DFT results

* MgB [R-3m], (11-20) surface, 9.4 Å film: hybrid DFT (HSE06) (remark: doubtful: it includes the strain energy of another functional's geometry) surface energy γ 1.7 J/m2
* tetragonal Y5AuTe4 [I4/m], (001)-oriented surface, 9.1 Å thick film: DFT (PBEsol) surface energy γ 0.6 J/m2
* orthorhombic MnFe3Co [Imm2], (100)-oriented surface, 6.0 Å thick film: DFT (r2SCAN) (remark: doubtful: it includes the strain energy of another functional's geometry) surface energy γ 1.8 J/m2
* Zr2TiVN4 [R3m], (11-20) surface, 6.2 Å film: DFT (r2SCAN) surface energy γ 2.5 J/m2